{"compound": "Ti2Fe3Si", "space_group": "P63/mmc, hexagonal", "method": "r²SCAN", "interband contribution to ε2 at 3 eV": 18, "interband contribution to ε2 at 5 eV": 7.2}
{"compound": "Ag3CrF6", "space_group": "R-3c, rhombohedral", "method": "r2SCAN+U", "shear modulus of elasticity [GPa]": 6.9, "Young's modulus (Y) [GPa]": 19.5, "lateral contraction ratio ν": 0.42, "crystal density [g/cm^3]": 5.60, "K [GPa]": 32.3, "universal anisotropy": 3.1}
{"compound": "C13H13FO4S", "space_group": "P-1, triclinic", "method": "r2SCAN+rVV10", "average C Bader charge [e]": 0.24, "average H Bader charge [e]": 0.08, "average O Bader charge [e]": -1.22, "average S Bader charge [e]": 1.38, "average F Bader charge [e]": -0.69}
{"compound": "Rb2KCoF6", "space_group": "C2/m, monoclinic", "method": "r2SCAN+U", "E_f [eV per atom]": -2.75}
{"compound": "Hf4NiGe4", "space_group": "C2/m, monoclinic", "method": "r²SCAN", "E_f [eV per atom]": -0.69}
{"compound": "Na2YScS4", "space_group": "P2/m", "method": "r2SCAN shifted to the HSE06 gap", "refractive index n for 589 nm light polarised normal to (001)": 2.27, "real part of the refractive index for E ∥ a at 589 nm": 2.44, "RI at 589 nm (along b)": 2.45}
{"compound": "AlC3NS2Cl5", "space_group": "P-1, triclinic", "method": "r2SCAN+rVV10", "nearest-neighbour C–N distance [angstrom]": 1.34, "shortest C–C bond length [angstrom]": 1.39, "nearest-neighbour N–S distance [angstrom]": 1.56, "nearest-neighbour C–Cl distance [angstrom]": 1.69, "nearest-neighbour C–S distance [angstrom]": 1.71, "nearest-neighbour Al–Cl distance [angstrom]": 2.14}
{"compound": "BaRhIn", "space_group": "P21/c, monoclinic", "method": "r²SCAN", "nearest-neighbour Rh–In distance [angstrom]": 2.59, "nearest-neighbour Ba–Rh distance [angstrom]": 3.08}
{"compound": "La2PdGe3", "space_group": "Pmm2, orthorhombic", "method": "r²SCAN", "nearest-neighbour Pd–Ge distance [angstrom]": 2.47, "shortest Ge–Ge bond length [angstrom]": 2.50, "nearest-neighbour La–Ge distance [angstrom]": 3.23, "nearest-neighbour La–Pd distance [angstrom]": 3.24}
{"compound": "TlZnPuTe3", "space_group": "Cmcm, orthorhombic", "method": "r2SCAN+rVV10", "E_f [eV per atom]": -0.86}
{"compound": "NaPb2MnCl8", "space_group": "P2/m, monoclinic", "method": "r2SCAN+U+rVV10", "ρλ figure of merit along the worst transport axis [×10⁻¹⁶ Ω m²]": 791, "spin polarisation of the current [%]": 100}
{"compound": "V2Ni3Pd2", "space_group": "C2/m", "method": "r²SCAN", "ωp [eV]": 2.40, "rms band velocity at the Fermi level [×10⁵ m/s]": 2.05, "resistivity–mean free path product (ρλ) [×10⁻¹⁶ Ω m²]": 19.6, "lowest free-carrier plasma energy [eV]": 1.98, "largest intraband plasma frequency [eV]": 2.64, "best-axis ρλ [×10⁻¹⁶ Ω m²]": 16.2}
{"compound": "CaMg3Pd2", "space_group": "P6/mmm, hexagonal", "method": "r²SCAN", "V/N [Å³/atom]": 20.9}
{"compound": "Rb4Au2BiSb", "space_group": "Amm2, orthorhombic", "method": "r2SCAN+rVV10", "second-order elastic constant C44 [GPa]": 2.0, "second-order elastic constant C55 [GPa]": 13.7, "second-order elastic constant C66 [GPa]": 4.9}
{"compound": "La3Mg2Pt3", "space_group": "P63/mcm, hexagonal", "method": "r²SCAN", "number of interstitial electrons per formula unit": 0.10}
{"compound": "MnBO3", "space_group": "P-1, triclinic", "method": "r2SCAN+U", "total magnetic moment per atom [μB per atom]": 0.80}